First-principles data

| formula | space group | system | method | remark | result | lab value |
|---|---|---|---|---|---|---|
| (001)-oriented rock-salt AgCl surface | No. 225 | 8.2 Å film | DFT-PBEsol | - | E_vac − E_VBM 5.37 eV | AgCl (Fm-3m): ionisation energy 6 eV (photoemission threshold) |
| (100)-oriented monoclinic TiAl₆ surface | No. 12 | 14.2 Å film | WC | - | DOS within ~0.2 eV of E_F 0.565 states/eV per atom | - |
| monoclinic Ag₂In₂TeSe₃ | No. 5 | - | DFT-r2SCAN | - | m_h* (harmonic average over directions) 0.151 mₑ; Hill-averaged shear modulus G_H 13.80 GPa; E_Hill 37.80 GPa; mixing energy relative to AgInTe₂ and AgInSe₂ in the I4̄2d structure 6.760 meV/atom; Poisson's ratio from the Hill-averaged bulk and shear moduli 0.369; speed of sound (longitudinal, polycrystalline) 3.415 km/s | - |
| orthorhombic TaNb₂Mo₃ | No. 51 | neutral Nb(Ta), 24-atom cell | r²SCAN+SOC | - | DOS within ~0.4 eV of E_F 0.715 states/eV per atom | - |
| orthorhombic PdF₄ | No. 64 | sheet, 1 layer | r²SCAN+D3(BJ) | - | cleaving energy 0.29 J m-2 | - |
| (100)-oriented tetragonal InAl₄PSb₄ surface | No. 82 | 14.4 Å film | MGGAC | - | electron affinity χ 4.58 eV | - |
| tetragonal ordered RuGe₀.₁₂₅Si₀.₈₇₅ | No. 123 | - | rev-vdW-DF2 | - | DOS within ~0.4 eV of E_F 0.186 states/eV per atom | - |
| (101)-oriented tetragonal Sc₅IrNi₄ surface | No. 123 | 9.2 Å film | DFT-PBEsol | - | E_surf 2.09 J m-2 | - |
| monoclinic MgCd₄SeTe₄ | No. 8 | - | PET-MAD-S 1.6 (machine-learned potential) | - | Hill-averaged shear modulus G_H 12.36 GPa; E_Hill 33.52 GPa; Poisson's ratio from the Hill-averaged bulk and shear moduli 0.356; speed of sound (longitudinal, polycrystalline) 3.243 km/s; isotropic aggregate V_S 1.532 km/s; elastic Debye temperature θ_D 159.2 K | - |
| tetragonal NaLiTi₂Ir₂Sn₂ | No. 115 | - | DFT-HSE06 | - | median of the energy distribution of optical transitions 4.049 eV; mixing energy relative to LiTiIrSn and NaTiIrSn in the F4̄3m structure 8.829 meV/atom | - |
| orthorhombic Ti₂N₂S | No. 36 | - | DFT-r2SCAN | - | V/N 18.0 Å³ per atom | - |
| NbAu2Zn3 | P4/mmm | - | MACE-MPA-0 (machine-learned potential) | - | lowest zone-center optical phonon frequency (negative if imaginary) 43.35 cm^-1 | - |
| monoclinic AgGeSeS₂ | No. 12 | sheet, 1 layer | DFT (LDA) | - | cleaving energy 0.27 J m-2 | - |
| BaSrSn2Se4 | P2/m | Ge substituting for Sn (site 1 of 2), 1 in 8 | PET-OMat-S (machine-learned potential) | - | substitution energy E_sub 0.56 eV | - |
| trigonal ordered Mg₀.₅Zn₀.₅Se | No. 156 | neutral V(Zn) (site 2 of 3), 36-atom cell, from the pure elements | PBEsol+D3(BJ) | doubtful: it includes the strain energy of another functional's geometry | E_form 3.55 eV | - |
| monoclinic Nb₃WS₈ | No. 8 | vanadium at the Nb position (site 2 of 3), 1 in 9 | MS-PBEl | doubtful | net magnetic moment of the simulation cell (spin only) 2.843 Bohr magnetons | - |
| (112̄0)-oriented hexagonal SrHOCl surface | No. 186 | 4.1 Å film | DFT-PBEsol | - | electron affinity χ 1.85 eV | - |
| tetragonal ZrHf₂Ta₂Co | No. 119 | - | DFT-PBEsol | - | calculated energy gap 0.00 eV | - |
| monoclinic CdIn₄Sb₄S | No. 8 | Ge(Sb) (site 4 of 4), 1 in 12 | DFT-HSE06 | - | calculated highest occupied to lowest unoccupied eigenvalue gap 0.000 eV | - |
| Ga6P3As2Sb | Pmm2 | neutral P vacancy (site 3 of 3), 24-atom cell, from the pure elements | MACE-MPA-0 (machine-learned potential) | - | E_form 2.17 eV | - |
| cubic EuCu₃Mn₄O₁₂ | No. 204 | Ga(Mn), 1 in 8 | DFT-PBEsol | not the ground state | DOS within ~0.4 eV of E_F 0.491 states/eV per atom; electron spin polarization in an energy window around E_F 67.20 %; net magnetic moment of the simulation cell (spin only) 27.71 Bohr magnetons; maximum spin magnetic moment on a single atom 6.236 Bohr magnetons | - |
| hexagonal CaZnSi | No. 194 | Cu(Zn), 1 in 8 | DFT-PBEsol | - | DOS within ~0.4 eV of E_F 0.247 states/eV per atom | - |
| monoclinic VOF₃ | No. 14 | sheet, 2 layers | r²SCAN+D3(BJ) | - | ⟨d_NN⟩ 1.702 angstrom; thickness between the outermost atoms 10.06 angstrom; average layer-to-layer distance 5.593 angstrom | - |
| CaAg4P2 | Cmmm | - | DFT-PBEsol | - | formation enthalpy -0.35 eV per atom | - |